r²SCAN run on K3GdSi2O7 (space group P63/mcm) finished: average self-force constant of K = 39 N/m, average self-force constant of Gd = 257 N/m, average self-force constant of Si = 741 N/m, average self-force constant of O = 276 N/m
HSE06 + SOC run on rubidium fluosilicate (Rb2SiF6) (space group Fm-3m), conduction electrons finished: thermopower S with 1e+18 carriers/cm³ at 300 K = -413 uV/K, thermopower S with 1e+19 carriers/cm³ at 300 K = -221 uV/K, thermopower S with 1e+20 carriers/cm³ at 300 K = -72 uV/K